Calculated properties

| compound | space group | case | theory | result | expt. |
|---|---|---|---|---|---|
| scandium thiophosphate | P1̄, no. 2 | - | HISS | theoretical bandgap 3.32 eV | - |
| LaCuO₃ | Pbcm, no. 57 | (010) surface, slab thickness = 6.3 Å | HSE06 | ionization potential 5.69 eV | - |
| Ti5PtZn2 | I4/mmm | (100) surface, 3.8 Å film | HISS | density of states N(E) averaged over approximately E_F ± 0.2 eV 0.678 states/eV per atom | - |
| MoN2 | P-6m2 | - | HSE06 | theoretical min. direct gap 1.780 eV | - |
| Sr | Im-3m | (111) surface, 5.4 Å film | PBEsol+D3(BJ) | work function Φ 2.31 eV | Sr (fcc, Fm-3m): work function 2.59 eV |
| LaYO₂ | - | (112̄0)-cut slab, roughly 13 angstroms thick, using the ordered phase's crystallographic axes | rMS-RPBEl | work function Φ 2.16 eV | - |
| Cr₁₂SnSi₃ | Fm3̄, no. 202 | - | PBEsol | volume 11.7 Å3/atom | - |
| SrPtGa₃ | C2/c, no. 15 | - | HSE12 | density of states N(E) averaged over approximately E_F ± 0.4 eV 0.243 states/eV per atom | - |